We ran r²SCAN on AlBO3 in C2/m and found that its ΔE_f is -2.82 eV atom⁻¹.

When Li2SiAs2 in I-42d is calculated with r²SCAN, the mean atomic volume is 19.5 Å³/atom.

We ran r²SCAN on SrPtGe3 in I4mm and found that its mean atomic volume is 20.6 Å³/atom.

When CsPd3Tl2Pb3 in P3m1 is calculated with r²SCAN, the net magnetic moment μ is 0.00 μ_B/atom.

When LaMnO4 in I41/a is calculated with PBE, the net magnetic moment μ is 0.00 μ_B/atom.

We ran r²SCAN on Lu3MgC in Pm-3m and found that its mean atomic volume is 22.5 Å³/atom.

When CoFeF8 in P-1 is calculated with r²SCAN+U, the mean atomic volume is 12.4 Å³/atom.

When KLiBe2As2 in P-3m1 is calculated with r²SCAN, the calculated energy band gap is 1.61 eV.

We ran HSE06 with spin-orbit coupling on KSbTe2 in R-3m and found that its calculated energy band gap is 1.00 eV.

When TaCo2B4 in Immm is calculated with r²SCAN, the ΔE_f is -0.48 eV atom⁻¹.

We ran r²SCAN+U+rVV10 on SrMn2O4 in P-1 and found that its ρ is 4.50 g/cm^3.

When α-HfNBr is calculated with vdW-DF3-opt2, the ΔE_f is -1.76 eV atom⁻¹.